First-principles data

| crystal | symmetry | case | method | remark | result |
|---|---|---|---|---|---|
| wurtzite ZnS | P63mc | +2% biaxial strain in the (0001) plane, other dimensions held | r²SCAN | - | average nearest-neighbor distance 2.357 angstrom; d_min(Zn–first shell) 2.357 angstrom; longest center-to-vertex distance in the Zn coordination polyhedron 2.367 angstrom |
| Lu₂O₃ (lutetium oxide) | P3̄m1 | in the La₂O₃ lattice | PBE | - | average nearest-neighbor distance 2.378 angstrom; ⟨d⟩ from the Lu site to its 7 NNs 2.538 angstrom |
| MgCd₃SSe₃ | R3m | sheared by +1.8% between the [11̄00] and [112̄0] axes | PBEsol | - | average nearest-neighbor distance 2.569 angstrom; d_min(S–first shell) 2.527 angstrom; longest center-to-vertex distance in the S coordination polyhedron 2.566 angstrom |
| Pb₂Ge₅C | P3m1 | in the Sn₂Ge₅C lattice | PBEsol | - | average nearest-neighbor distance 2.378 angstrom; mean first-shell distance at the Pb site 2.565 angstrom |
| MnCoP | Pnma | -2.25% (001) biaxial strain, out-of-plane dimension fixed | PBE | - | average nearest-neighbor distance 2.238 angstrom; d_min(P–first shell) 2.165 angstrom; longest center-to-vertex distance in the P coordination polyhedron 2.477 angstrom |
| Ti₄NbN₅ | R3̄m | in the Hf₄NbN₅ lattice | r²SCAN | - | average nearest-neighbor distance 2.235 angstrom; ⟨d⟩ from the Ti site to its 6 NNs 2.235 angstrom |
| TaNb₃ | Pm3̄n | in the TaMo₃ lattice | PBEsol | - | average nearest-neighbor distance 2.604 angstrom; ⟨d⟩ from the Nb site to its 14 NNs 2.940 angstrom |
| HgB₂CSn | Pmn2₁ | in the HgB₂CGe lattice | PBEsol | - | average nearest-neighbor distance 1.950 angstrom; ⟨d⟩ from the Sn site to its 4 NNs 2.394 angstrom |
| CdBi2Te4 | - | sheet | r²SCAN | - | average nearest-neighbor distance 3.049 angstrom; thickness between the outermost atoms 10.92 angstrom; cell parameter a 4.399 angstrom; ⟨d⟩ from the Cd site to its 6 NNs 3.044 angstrom |
| Mo₃AlC₂ MAX phase | - | in the Ta₃AlC₂ lattice | PBEsol | - | average nearest-neighbor distance 2.260 angstrom; mean first-shell distance at the Mo site 2.158 angstrom |
| ScAl₂BN₄ | P3m1 | in the GaAl₂BN₄ lattice | PBE | - | average nearest-neighbor distance 1.764 angstrom; ⟨d⟩ from the Sc site to its 4 NNs 1.984 angstrom |
| CrN (chromium nitride) | I4/mmm | in the MoN lattice | PBE+D3(BJ) | doubtful | average nearest-neighbor distance 2.031 angstrom; ⟨d⟩ from the Cr site to its 4 NNs 2.031 angstrom |
| purple plague (AuAl₂) | - | in the AuGa₂ lattice | PBEsol | - | average nearest-neighbor distance 2.641 angstrom; ⟨d⟩ from the Al site to its 4 NNs 2.641 angstrom |
| GaNbCGe | R3m | on the lattice of GaVCGe | PBE | - | average nearest-neighbor distance 2.095 angstrom; ⟨d⟩ from the Nb site to its 3 NNs 2.036 angstrom |
| AlB3N4 | P3m1 | +2% biaxial strain in the (11-20) plane, other dimensions held | PBE | - | average nearest-neighbor distance 1.613 angstrom; d_min(N–first shell) 1.552 angstrom; longest center-to-vertex distance in the N coordination polyhedron 1.694 angstrom |
| PdSe2 | Pa-3 | +3% biaxial strain in the (010) plane, other dimensions held | r2SCAN+rVV10 | - | average nearest-neighbor distance 2.473 angstrom; d_min(Se–first shell) 2.404 angstrom; longest center-to-vertex distance in the Se coordination polyhedron 2.690 angstrom |